Calculated properties

Compound & Space group & System & Method & Surface energy γ [J/m^2] \\
\hline
NaLiSeO$_{4}$ & I-4 & (100) surface, thickness t = 7.9 Å & SevenNet-0 (machine-learned potential) & 0.34 \\